Calculated properties

Formula  Symmetry  Method  Density of states within about 0.2 eV of the Fermi energy [states/eV per atom]
tetragonal InPdMg₄  I422  DFT-LDA  0.333